{"compound": "aqueous cleavage of the Si-Sb bond of SiF3-SbH2 (a cluster model of antimony-doped silicon) by water", "system": "associative reaction in pure water with 3 more waters included explicitly", "method": "DLPNO-CCSD(T)/CBS//B3LYP-D4 plus ωB97M-V/SMD solvation", "remark": "this method missed its lab check", "overall free-energy barrier ΔG‡ (25 °C, largest climb from the reactants or any earlier minimum) [kJ mol⁻¹]": 62.9, "log10 of the Eyring rate constant per bond (s⁻¹) in pure water at 25 °C": 1.8}
{"compound": "wet chemical oxidation of the Ge-Si bond in SiGe (cluster model GeH(SiH₃)(OH)-SiH₃) by ClO⁻ in water", "system": "3 extra explicit H2O, [etchant] = 1 M, multistep oxidation pathway", "method": "ωB97M-V/SMD//B3LYP-D4", "remark": "this method missed its lab check; only the oxidant's O transfer was searched, and its Cl transfer may be much faster; ωB97M-V's barriers for Ge and SiGe are far above those from measured etch rates", "overall free-energy barrier ΔG‡ (25 °C, largest climb from the reactants or any earlier minimum) [kJ mol⁻¹]": 44.9, "log10 of the pseudo-first-order Eyring rate constant per bond in s⁻¹ at 25 °C and 1 mol/L etchant": 4.9, "log10 k_Eyring (second order, per bond, k in L mol⁻¹ s⁻¹, dilute limit, 25 °C)": 4.9}
{"compound": "the aqueous cleavage of the Si-O bond of Si(OSiH3)F2-OSiH3 (a cluster model of SiO2) by F⁻", "system": "1 further explicit water, etchant at 1 mol/L, associative path", "method": "PBE0-D3(BJ)/SMD//B3LYP-D4", "remark": "this method missed its lab check; with so few waters the barrier may be far off", "overall free-energy barrier ΔG‡ (25 °C, largest climb from the reactants or any earlier minimum) [kJ mol⁻¹]": 84.3, "log10 of the pseudo-first-order Eyring rate constant per bond in s⁻¹ at 25 °C and 1 mol/L etchant": -2.0}
{"compound": "acid hydrolysis of the Ge–Se bond in the GeSe cluster model GeH₂(OH)-SeGeH₃ by aqueous H₃O⁺", "system": "microsolvated by 3 extra waters, 1 mol/L etchant, associative route, not the most favorable path found", "method": "LC-ωPBE-D3(BJ)/SMD//B3LYP-D4", "remark": "this method missed its lab check; a structure keeps a stray imaginary mode; probably too high, as the hydronium must stay beside the bond", "overall free-energy barrier ΔG‡ (25 °C, largest climb from the reactants or any earlier minimum) [kJ mol⁻¹]": 102.7}
{"compound": "SiGe oxide etching by acid hydrolysis with H₃O⁺(aq) (cluster GeF₃-OSiH₃, Ge-O bond broken)", "system": "extra explicit waters: 3, etchant: 1 M, mechanism: associative", "method": "LC-ωPBE-D3(BJ)/SMD//B3LYP-D4", "remark": "this method missed its lab check", "overall free-energy barrier ΔG‡ (25 °C, largest climb from the reactants or any earlier minimum) [kJ mol⁻¹]": 48.9, "log10 of the pseudo-first-order Eyring rate constant per bond in s⁻¹ at 25 °C and 1 mol/L etchant": 4.2}
{"compound": "bond-cleaving attack of F⁻ in water on the Ti–N bond of TiF₃-NHTi(OH)₃ (a model cluster for an oxidized Ti nitride surface)", "system": "3 additional explicit H₂O, etchant at 1 mol L⁻¹, path starting with binding of the new group at the metal center", "method": "ωB97M-V/C-PCM//B3LYP-D4", "remark": "this method missed its lab check; the metal has fewer neighbors than in many solids, so may react far more easily than its film; the metal may hold too few waters; ωB97M-V's barriers on metals are below measured ones; forms with a further bridge, which can be much lower, were left out", "overall free-energy barrier ΔG‡ (25 °C, largest climb from the reactants or any earlier minimum) [kJ mol⁻¹]": 37.1, "log10 of the pseudo-first-order Eyring rate constant per bond in s⁻¹ at 25 °C and 1 mol/L etchant": 6.3}
{"compound": "wet-etch step in which HF, with H₃O⁺ present, breaks the Si-Si bond of SiF₂-Si on an edge of a ten-atom silicon cluster terminated by H (cluster model of the (100) Si face), in aqueous solution", "system": "3 extra explicit H2O, [preassociated etchant] = 1 M, associative mechanism", "method": "LC-ωPBE-D3(BJ)/SMD//B3LYP-D4", "remark": "this method missed its lab check; B3LYP-D4 and ωB97M-V disagree, so the saddle may be misplaced", "overall free-energy barrier ΔG‡ (25 °C, largest climb from the reactants or any earlier minimum) [kJ mol⁻¹]": 120.6, "log10 of the reaction rate per bond in 1/s from the Eyring equation at 25 °C with the preassociated etchant complex at 1 M": -8.3}
{"compound": "aqueous cleavage of the Si-O bond of the silicon oxynitride cluster model Si(NH₂)₃-OSiH₃ by HF₂⁻ with NH₄⁺", "system": "3 extra explicit H2O, [preassociated etchant] = 1 M, associative mechanism", "method": "LC-ωPBE-D3(BJ)/SMD//B3LYP-D4", "remark": "this method missed its lab check; probably overstates the barrier, as another protonated group would leave first", "largest free energy barrier at 25 °C measured from the reactants or any preceding on- or off-pathway minimum [kJ mol⁻¹]": 99.7, "log10 of the reaction rate per bond in 1/s from the Eyring equation at 25 °C with the preassociated etchant complex at 1 M": -4.7}
{"compound": "In-N bond-breaking step in wet etching of InN (modeled by the InF₂(H₂O)-NHIn(OH)₂(H₂O) cluster) by liquid water", "system": "model with 3 extra explicit waters, bond hydrolysis in pure water", "method": "LC-ωPBE-D3(BJ)/SMD//B3LYP-D4", "remark": "this method missed its lab check; the metal has fewer neighbors than in many solids, so may react far more easily than its film; the metal may hold too few waters; ωB97M-V's barriers on metals are below measured ones; forms with a further bridge, which can be much lower, were left out", "overall free-energy barrier ΔG‡ (25 °C, largest climb from the reactants or any earlier minimum) [kJ mol⁻¹]": 69.6, "log10 of the Eyring rate constant per bond (s⁻¹) in pure water at 25 °C": 0.6}
{"compound": "reaction SiH(SiH₃)₂-SiH₃ + HF (Si-Si cleavage, aqueous, Si cluster model)", "system": "1 M etchant, no further explicit water, direct path not via an adduct", "method": "PBE0-D3(BJ)/SMD//B3LYP-D4", "remark": "this method missed its lab check", "overall free-energy barrier ΔG‡ (25 °C, largest climb from the reactants or any earlier minimum) [kJ mol⁻¹]": 190.3, "log10 of the pseudo-first-order Eyring rate constant per bond in s⁻¹ at 25 °C and 1 mol/L etchant": -20.5}
{"compound": "oxidation of the Si–C bond in low-k OSG (modeled as a Si(OSiH₃)₂(OH)-CH₃ cluster) by H₂O₂ in water", "system": "3 extra explicit H2O, [etchant] = 1 M, multistep oxidation pathway", "method": "ωB97M-V/C-PCM//B3LYP-D4", "remark": "this method missed its lab check; probably too high, as this functional overestimates saddles with a long O-O bond", "overall free-energy barrier ΔG‡ (25 °C, largest climb from the reactants or any earlier minimum) [kJ mol⁻¹]": 175.8, "log10 of the pseudo-first-order Eyring rate constant per bond in s⁻¹ at 25 °C and 1 mol/L etchant": -18.0}
{"compound": "attack of HF on SiF₃-OZr(OH)₃ (a cluster representing zirconium silicate) that breaks the Si–O bond in water", "system": "extra explicit waters: 3, etchant: 1 M, mechanism: associative", "method": "r²SCAN-D4/SMD//B3LYP-D4", "remark": "this method missed its lab check; the metal has fewer neighbors than in many solids, so may react far more easily than its film; the metal may hold too few waters; forms with a further bridge, which can be much lower, were left out", "overall free-energy barrier ΔG‡ (25 °C, largest climb from the reactants or any earlier minimum) [kJ mol⁻¹]": 33.1, "log10 of the pseudo-first-order Eyring rate constant per bond in s⁻¹ at 25 °C and 1 mol/L etchant": 7.0}
{"compound": "the aqueous cleavage of the Si-O bond of Si(OH)2F-OSiH3 (a cluster model of SiO2) by F⁻", "system": "2 further explicit waters, etchant at 1 mol/L, associative path", "method": "ωB97M-V/C-PCM//B3LYP-D4", "remark": "this method missed its lab check", "overall free-energy barrier ΔG‡ (25 °C, largest climb from the reactants or any earlier minimum) [kJ mol⁻¹]": 54.9, "log10 of the pseudo-first-order Eyring rate constant per bond in s⁻¹ at 25 °C and 1 mol/L etchant": 3.2}
{"compound": "the aqueous cleavage of the Si-O bond of SiF3-OSiH3 (a cluster model of SiO2) by water (helped by acetic acid)", "system": "3 further explicit waters, etchant at 1 mol/L, associative path", "method": "LC-ωPBE-D3(BJ)/SMD//B3LYP-D4", "remark": "this method missed its lab check", "overall free-energy barrier ΔG‡ (25 °C, largest climb from the reactants or any earlier minimum) [kJ mol⁻¹]": 28.0, "log10 of the pseudo-first-order Eyring rate constant per bond in s⁻¹ at 25 °C and 1 mol/L etchant": 7.9}
{"compound": "SiH(OSiH₃)(SiH₃)-SiH₃ cluster model of Si native oxide with its Si-Si bond oxidized by H₂O₂ and HF in aqueous solution", "system": "3 extra waters included explicitly, relative to the preassociated etchant at 1 M, multistep oxidation path", "method": "ωB97M-V/C-PCM//B3LYP-D4", "remark": "this method missed its lab check", "overall free-energy barrier ΔG‡ (25 °C, largest climb from the reactants or any earlier minimum) [kJ mol⁻¹]": 116.4, "log10 of the reaction rate per bond in 1/s from the Eyring equation at 25 °C with the preassociated etchant complex at 1 M": -7.6}
{"compound": "acid hydrolysis of the In–As bond in the InAs cluster model In(OH)₂(H₂O)-AsH₂ by aqueous H₃O⁺", "system": "1 extra explicit H2O, 1 M etchant, hydrolysis", "method": "LC-ωPBE-D3(BJ)/SMD//B3LYP-D4", "remark": "this method missed its lab check; the metal has fewer neighbors than in many solids, so may react far more easily than its film; the metal may hold too few waters; with so few waters the barrier may be far off; ωB97M-V's barriers on metals are below measured ones", "overall free-energy barrier ΔG‡ (25 °C, largest climb from the reactants or any earlier minimum) [kJ mol⁻¹]": 96.0, "log10 of the pseudo-first-order Eyring rate constant per bond in s⁻¹ at 25 °C and 1 mol/L etchant": -4.0}
{"compound": "rupture of the Zr–O linkage of Zr(OSiH₃)₂(OH)–OSiH₃ (a molecular model of zirconium silicate) on reaction with HCl in water", "system": "with 3 extra waters treated explicitly, 1 mol L⁻¹ preassembled etchant, metal first coordinates the incoming group", "method": "PBE0-D3(BJ)/SMD//B3LYP-D4", "remark": "this method missed its lab check; B3LYP-D4 and ωB97M-V disagree, so the saddle may be misplaced; the metal has fewer neighbors than in many solids, so may react far more easily than its film; the metal may hold too few waters; ωB97M-V's barriers on metals are below measured ones; forms with a further bridge, which can be much lower, were left out", "overall free-energy barrier ΔG‡ (25 °C, largest climb from the reactants or any earlier minimum) [kJ mol⁻¹]": 64.7, "log10 of the reaction rate per bond in 1/s from the Eyring equation at 25 °C with the preassociated etchant complex at 1 M": 1.4}
{"compound": "cleavage of the Si–N bond by aqueous F⁻ in the SiF₃-NHCH₃ cluster model of SiCN", "system": "extra explicit waters: 3, etchant: 1 M, mechanism: associative", "method": "PBE0-D3(BJ)/SMD//B3LYP-D4", "remark": "this method missed its lab check; ωB97M-V's Si-N barriers are far below those from measured etch rates", "overall free-energy barrier ΔG‡ (25 °C, largest climb from the reactants or any earlier minimum) [kJ mol⁻¹]": 44.2, "log10 of the pseudo-first-order Eyring rate constant per bond in s⁻¹ at 25 °C and 1 mol/L etchant": 5.1}
{"compound": "the aqueous oxidation of the Si-C bond of Si(OH)F2-CH3 (a cluster model of a low-k organosilicate) by H2O2", "system": "3 further explicit waters, etchant at 1 mol/L, multistep oxidation", "method": "PBE0-D3(BJ)/SMD//B3LYP-D4", "remark": "this method missed its lab check", "overall free-energy barrier ΔG‡ (25 °C, largest climb from the reactants or any earlier minimum) [kJ mol⁻¹]": 129.1, "log10 of the pseudo-first-order Eyring rate constant per bond in s⁻¹ at 25 °C and 1 mol/L etchant": -9.8}
{"compound": "cleavage of the Si–O bond by aqueous OH⁻ in the Si(OH)F₂-OSiH₃ cluster model of SiO₂", "system": "microsolvated by 6 extra waters, 1 mol/L etchant, associative route, not the most favorable path found", "method": "r²SCAN-D4/SMD//B3LYP-D4", "remark": "this method missed its lab check", "overall free-energy barrier ΔG‡ (25 °C, largest climb from the reactants or any earlier minimum) [kJ mol⁻¹]": 52.4}
{"compound": "the aqueous cleavage of the Si-O bond of Si(NH2)3-OSiH3 (a cluster model of silicon oxynitride) by F⁻ with NH4⁺", "system": "3 further explicit waters, etchant at 1 mol/L, its parts already together, associative path", "method": "PBE0-D3(BJ)/SMD//B3LYP-D4", "remark": "this method missed its lab check; probably overstates the barrier, as another protonated group would leave first", "largest free energy barrier at 25 °C measured from the reactants or any preceding on- or off-pathway minimum [kJ mol⁻¹]": 69.0, "log10 of the reaction rate per bond in 1/s from the Eyring equation at 25 °C with the preassociated etchant complex at 1 M": 0.7}
{"compound": "Si–N bond cleavage in SiH(OH)₂-NHSiH₃ (a silicon nitride cluster model) by HF₂⁻ with NH₄⁺ in aqueous solution", "system": "associative route in 1 M pre-associated etchant with 3 extra explicit solvent waters, an alternative to the lowest-lying route located", "method": "ωB97M-V/SMD//B3LYP-D4", "remark": "this method missed its lab check; ωB97M-V's Si-N barriers are far below those from measured etch rates", "overall free-energy barrier ΔG‡ (25 °C, largest climb from the reactants or any earlier minimum) [kJ mol⁻¹]": 52.3}
{"compound": "Ge–Ge bond scission by NH₂O⁻ in water for the germanium model cluster Ge(OH)₃–GeH₃", "system": "extra explicit waters: 3, etchant: 1 M, mechanism: associative", "method": "ωB97M-V/SMD//B3LYP-D4", "remark": "this method missed its lab check; ωB97M-V's barriers for Ge and SiGe are far above those from measured etch rates", "overall free-energy barrier ΔG‡ (25 °C, largest climb from the reactants or any earlier minimum) [kJ mol⁻¹]": 84.3, "log10 of the pseudo-first-order Eyring rate constant per bond in s⁻¹ at 25 °C and 1 mol/L etchant": -2.0, "log10 k_Eyring (second order, per bond, k in L mol⁻¹ s⁻¹, dilute limit, 25 °C)": -1.1}
{"compound": "the aqueous cleavage of the Si-C bond of SiF3-CF3 (a cluster model of a low-k film, as made or after a plasma) by HF", "system": "3 further explicit waters, etchant at 1 mol/L, associative path", "method": "ωB97M-V/SMD//B3LYP-D4", "remark": "this method missed its lab check", "overall free-energy barrier ΔG‡ (25 °C, largest climb from the reactants or any earlier minimum) [kJ mol⁻¹]": 113.9, "log10 of the pseudo-first-order Eyring rate constant per bond in s⁻¹ at 25 °C and 1 mol/L etchant": -7.2, "log10 k_Eyring (second order, per bond, k in L mol⁻¹ s⁻¹, dilute limit, 25 °C)": 1.9}